r2SCAN+rVV10 with HSE06 band edges gives the point defect Te_i in MgCdTe2 (space group Pmc21, #26) (in the growth regime where the defect forms most readily) (remark: further charges may be stable) an E_form at the VBM (q = +4) of 1.88 eV, an E_form at the VBM (q = +3) of 1.31 eV, an E_form at the VBM (q = +2) of 0.90 eV, an E_form at the VBM (q = +1) of 1.07 eV, an E_form at the VBM (q = 0) of 1.55 eV and an E_form at the VBM (q = -1) of 3.88 eV. r2SCAN with HSE06 band edges predicts that the point defect Sr_Ag in silver zinc phosphate (AgZnPO4) (space group P21/c, #14) (in the growth regime where the defect forms most readily) has an E_form at the VBM (q = +1) of -0.36 eV and an E_form at the VBM (q = -1) of 5.69 eV. PBE0 predicts that Hf_Zr-Al_Zr in baddeleyite (zirconium dioxide) has a pair binding energy (Al_Zr[0] + Hf_Zr[0] ⇌ (Al_Zr–Hf_Zr)[0], energy cost of separating the pair) of 0.01 eV and a pair binding energy (Al_Zr[-] + Hf_Zr[0] ⇌ (Al_Zr–Hf_Zr)[-], energy cost of separating the pair) of 0.01 eV. r²SCAN predicts that the (101) surface of YPtAl (space group Pnma) (ending in YPt over Y) has a γ_surf of 1.3 J/m2. r²SCAN gives the (001) face of luberoite (Pt5Se4) (terminated by Pt over 2 Se) an isotropic part of the surface stress tensor (positive for tension) of 1.0 N/m. HSE gives a random alloy of Cu2CdSnSe0.417S3.583 (space group I-42m) a calculated band gap with SOC of 1.02 eV and a calculated band gap bowing parameter of 0.02 eV. r²SCAN gives a dilute Cr impurity in CaZnGe (space group P63/mmc, #194) (remark: it replaces Zn; with a chemical potential of -0.36 eV for the replaced atom) an enthalpy of solution from the pure element of 0.76 eV. r2SCAN with HSE06 band edges gives the point defect Si_B in Ca5(BO3)3F (space group Cm, #8) (4b site (0.42, 0.3, 0.05), under growth conditions most favorable to the defect) an E_form at the VBM (q = +1) of -2.78 eV, an E_form at the VBM (q = 0) of 2.33 eV and an E_form at the VBM (q = -1) of 6.70 eV. r2SCAN+rVV10 with HSE06 band edges gives Cd vacancy in wurtzite CdSe (space group P63mc) (remark: further charges may be stable) a ZPL energy for electron capture by the -1 charge state of 0.75 eV, a lattice reorganization energy λ (e⁻ capture, initial q = -1) of 0.40 eV, a ⟨ħω⟩ (e⁻ capture, initial q = -1) of 13 meV, a lower limit of the Huang-Rhys parameter for electron capture at q = -1 of 30.9, a configuration-coordinate crossing-point barrier for electron capture by the -1 charge state of 0.08 eV and a photoluminescence peak energy for radiative recombination of a conduction-band electron with the defect in charge state -1 of 0.35 eV. r2SCAN+rVV10 predicts that the (001) surface of Zn(N3)2 (space group P21/c) (ending in N over N, N (out of 3 N), N, 2 N (out of 3 N), Zn and N, from the bulk band edges) has a CBM depth below vacuum of 3.5 eV. HSE gives the (001) surface of CaCrF5 (space group C2/c) (ending in half a plane of CaF over F, from the bulk band edges) an E_vac − E_VBM of 8.3 eV. DD-RSH-CAM predicts that the point defect Va_O in strontium yttrium oxide (SrY2O4) (space group Cmcm, #63) (multiplicity 4, Wyckoff letter c, fractional position 0, 0.45, 0.25) (remark: further charges may be stable) has a (+/2+) thermodynamic transition level above the valence band edge of 3.85 eV, a (+/2+) thermodynamic transition level below the conduction band edge of 2.32 eV, a (0/+) thermodynamic transition level above the valence band edge of 5.40 eV and a (0/+) thermodynamic transition level below the conduction band edge of 0.77 eV. r2SCAN+rVV10 gives the (1-10) surface of C20H26O16Zn2 (space group P-1) (ending in CH2O (out of CH3O2) over C2H2, from the bulk band edges) a CBM depth below vacuum of 3.2 eV. HSE gives the point defect O_i in Au(SeO3)Cl (space group P-1, #2) a (0/+) thermodynamic transition level above the valence band edge of 0.42 eV and a (0/+) thermodynamic transition level below the conduction band edge of 2.33 eV. r²SCAN predicts that a (0001)-oriented Ho2In surface (space group P63/mmc, #194) (terminated by a half-occupied layer of Ho over HoIn) has a vacuum work function of 2.9 eV. r²SCAN predicts that Va_Si-P_Si in zinc-blende SiGe (ordered alloy structure) (remark: P_Si–v_Si(-2) can rearrange into a lower defect; P_Si–v_Si(-3) can rearrange into a lower defect; P_Si–v_Si can rearrange into a lower defect) has a (3-/2-) thermodynamic transition level above the valence band edge of 0.86 eV. r²SCAN predicts that a (110)-oriented L12 TiZn3 surface (terminated by a half-occupied layer of Zn over TiZn) has an isotropic part of the surface stress tensor (positive for tension) of 0.7 N/m. HSE predicts that a (10-10)-oriented LaCrTeO6 surface (space group P-31c, #163) (terminated by Cr (out of CrTe) over a half-occupied layer of O, a half-occupied layer of O, Te (out of CrTe) and La2O4, from the bulk band edges) has an E_vac − E_VBM of 6.7 eV. r²SCAN predicts that a (001)-oriented Y2NiPt3Ge4 surface (space group P-4m2, #115) (terminated by a half-occupied layer of Pt over 2 Ge) has a vacuum work function of 5.1 eV. r²SCAN predicts that beta-Zn2P2O7 (space group C2/m) has an enthalpy of formation of -2.2 eV per atom. Measurements on Zn2P2O7 (C2/c) find a formation enthalpy of -600 kcal/mol (single crystal, 298.15 K). r²SCAN predicts that the (001) surface of InAlP2 (space group P-4m2) (ending in half a plane of In over P, from the bulk band edges) has a CBM depth below vacuum of 3.1 eV. r2SCAN with HSE06 band edges predicts that the point defect Si_B in BaBi2B4O10 (space group P21/c, #14) (crystallographic site 4e at (0.22, 0.58, 0.33), synthesis conditions most favoring the defect) has a defect formation energy with EF halfway between the VBM and CBM of 0.76 eV. r2SCAN+rVV10 predicts that Pu3Br7F (space group Cm) has a M_tot (monolayer) of 16 μB per formula unit, a layer thickness between outermost atomic planes of 3.29 Å, an interlayer distance in the bulk crystal of 6.27 Å and a minimum interlayer atom–atom distance of 3.82 Å. r²SCAN gives La15GdO24 (space group C2, #5) a cell volume per atom of 18 Å^3/atom. r2SCAN+rVV10 with HSE06 band edges gives the point defect Se_In in BiInSe3 (space group R3m, #160) (in the growth regime where the defect forms most readily) an E_form at the VBM (q = +1) of 0.37 eV, an E_form at the VBM (q = 0) of 1.08 eV, an E_form at the VBM (q = -1) of 1.55 eV and an E_form at the VBM (q = -3) of 4.50 eV. HSE gives a dysprosium atom occupying a tin lattice site in SnAlSbO6 (space group P-31c) (remark: further charges may be stable; 4f levels left out) a (-/0) thermodynamic transition level above the valence band edge of 0.72 eV and a (-/0) thermodynamic transition level below the conduction band edge of 2.84 eV. HSE predicts that the (101) surface of BeGeSb2 (space group I-42d) (ending in half a plane of Sb over Be, from the bulk band edges) has a CBM depth below vacuum of 3.9 eV. HSE gives the (21-30) face of yttrium indium oxide (YInO3) (space group P63cm, #185) (terminated by a half-occupied layer of O over 0.5 In (out of YInO), a half-occupied layer of O, YIn0.5O2 (out of YInO3) and YInO3, from the bulk band edges) an E_vac − E_VBM of 6.5 eV. HSE gives the (101) surface of omeiite (OsAs2) (space group Pnnm) (ending in As over Os, from the bulk band edges) an E_vac − E_VBM of 5.2 eV. r²SCAN gives a (100)-oriented tetragonal tantalum metal surface (space group P-421m, #113) (terminated by Ta over 2 Ta) an isotropic part of the surface stress tensor (positive for tension) of 3.1 N/m. r2SCAN+U gives a (101)-oriented FeIn3Ti2O10 surface (space group P21, #4) (terminated by O over O and TiO2, from the bulk band edges) a CBM depth below vacuum of 4.3 eV. HSE predicts that the point defect S_Si in Ge2SiS4 (space group P21/c, #14) has a (0/2+) thermodynamic transition level above the valence band edge of 0.94 eV, a (0/2+) thermodynamic transition level below the conduction band edge of 2.11 eV, a (-/0) thermodynamic transition level above the valence band edge of 1.46 eV, a (-/0) thermodynamic transition level below the conduction band edge of 1.59 eV, a (2-/-) thermodynamic transition level above the valence band edge of 1.50 eV and a (2-/-) thermodynamic transition level below the conduction band edge of 1.55 eV.